DFT results

formula; symmetry; system; functional; result
Al7Cr3Te14; R-3; -; r²SCAN+rVV10; "density ρ 4.91 g/cc; energy relative to competing phases 35 meV/atom; E_coh per atom 3.49 eV/atom; total DOS at the Fermi energy 0.26 per eV per atom"
Hf2Zr7InC8Sb; R3m; -; r2SCAN; "density ρ 7.92 g/cc; energy relative to competing phases 37 meV/atom; E_coh per atom 7.15 eV/atom; total DOS at the Fermi energy 0.30 per eV per atom"
Hf2Zr6C5O4; C2/m; -; r2SCAN; "density ρ 7.73 g/cc; energy relative to competing phases 59 meV/atom; E_coh per atom 7.60 eV/atom; total DOS at the Fermi energy 0.20 per eV per atom"
SrY3Sc4S8; P2/m; -; r2SCAN; "density ρ 4.11 g/cc; energy relative to competing phases 50 meV/atom; E_coh per atom 5.54 eV/atom; total DOS at the Fermi energy 0.48 per eV per atom"
Mg2RhSi; P63/mmc; -; r2SCAN; "density ρ 4.48 g/cc; energy relative to competing phases -29 meV/atom; E_coh per atom 3.97 eV/atom; total DOS at the Fermi energy 0.19 per eV per atom"
Pb2Ti5O12; P21/m; -; r²SCAN+U+rVV10; density ρ 3.70 g/cc
InSnNb2S4; R-3m; -; r²SCAN+rVV10; "density ρ 5.49 g/cc; energy relative to competing phases 39 meV/atom; E_coh per atom 4.99 eV/atom; total DOS at the Fermi energy 0.38 per eV per atom"
TlNdO3; Ibca; -; r2SCAN; "density ρ 8.13 g/cc; energy relative to competing phases 93 meV/atom"
Ce20BiO42; P-3; -; r2SCAN; "density ρ 7.24 g/cc; energy relative to competing phases 15 meV/atom; E_coh per atom 6.77 eV/atom"
ScGa2Al3; P4/mmm; -; r2SCAN; "density ρ 4.40 g/cc; E_coh per atom 3.73 eV/atom; total DOS at the Fermi energy 0.448 per eV per atom"
Mo2Pt; P21/m; NSP calculation; r2SCAN; "density ρ 13.92 g/cc; E_coh per atom 5.82 eV/atom; total DOS at the Fermi energy 0.595 per eV per atom"
MgBe3SiN4; P21/m; -; r2SCAN; "density ρ 3.12 g/cc; energy relative to competing phases 96 meV/atom; E_coh per atom 5.29 eV/atom"